Simulation summary

At the r2SCAN+rVV10 level, silicon disulfide (space group #14) shows a formation energy from the elements of -0.8 eV/atom. Measurements on SiS2 (Ibam) find a formation enthalpy of -250.6 kJ/mol (298 K).
According to r2SCAN meta-GGA, Mn2Pd3Pt7 (space group #69) has a formation energy from the elements of -0.3 eV/atom.
At the r2SCAN+rVV10 level, TlBaTaS4 (space group #11) shows a formation energy from the elements of -1.4 eV/atom.
According to r2SCAN meta-GGA, Hf2ZrCo9 (space group #166) has a formation energy from the elements of -0.2 eV/atom.
According to r2SCAN meta-GGA, SrMg30ZnO32 (space group #123) has a formation energy from the elements of -2.9 eV/atom.
At the r2SCAN meta-GGA level, B-type Ho2Si2O7 shows a formation energy from the elements of -3.5 eV/atom.
According to r2SCAN meta-GGA, Ba2Ge5N8 (space group #31) has a formation energy from the elements of -0.5 eV/atom.
According to r2SCAN meta-GGA, LaAuAl3 (space group I4mm) has a formation energy from the elements of -0.7 eV/atom.